First-principles data

| crystal | space group | method | enthalpy of mixing ΔH$_{mix}$ from the Fm-3m end members NbC and NbSi [meV/atom] |
|---|---|---|---|
| Nb$_{2}$SiC | P4/mmm | PET-OMAD-S (machine-learned potential) | 383.0 |